Sn2Mo2Se5S3 [Pm] by PET-OMAD-S (machine-learned potential) (remark: doubtful: it includes the strain energy of another functional's geometry) => energy of mixing from MoSnS4 and MoSnSe4 in the Pmmn structure 10.04 meV/atom
Sn2Mo2Se7S [Pm] by PET-OMAD-S (machine-learned potential) (remark: doubtful: it includes the strain energy of another functional's geometry) => energy of mixing from MoSnS4 and MoSnSe4 in the Pmmn structure 1.739 meV/atom